Calculated properties

Calculations on the etch step (*Si)2(*SiF)SiF + HF(g) → (*Si)2SiF2 + *SiHF (HF breaking the Si-Si dimer bond; biaxially strained by +2%) on fluorine-passivated Si(100)-2×1 surface with one fluorine atom on each dimer atom (simulation box with 1.23 nm² in-plane area) with r2SCAN+rVV10 (remark: this method missed its lab check on barriers) yield an activation barrier relative to the adsorbed reactants of 1.46 eV, a transition-state energy relative to the separated reactants of 1.11 eV, a backward barrier of 2.89 eV and an overall E<sub>a</sub> (max. rise from any state to a later state) of 1.46 eV.
With HSE06-D3(BJ)//r2SCAN+rVV10, we obtain for the etch step (*O)3SiCl + Cl2(g) → (*O)2SiCl2 + *OCl (Cl2 breaking the Si-O back bond) on noncrystalline SiO<sub>2</sub> surface with 4.1 OH per 100 Å² (at the silicon atom originally bound to oxygen at 1.61, 1.63 and 1.64 Å and to chlorine at 2.01 Å, with the 1.64 Å bond being cleaved, 1.45 nm² slab model) (remark: r2SCAN+rVV10 missed its lab check on barriers; a lower path may exist; one patch of a glass that a learned potential made; one site of one small amorphous model; the surface is metastable, as it has a lower form) an activation barrier relative to the adsorbed reactants of 3.19 eV, a transition-state energy relative to the separated reactants of 2.70 eV, a backward barrier of 2.38 eV and an overall E<sub>a</sub> (max. rise from any state to a later state) of 3.19 eV.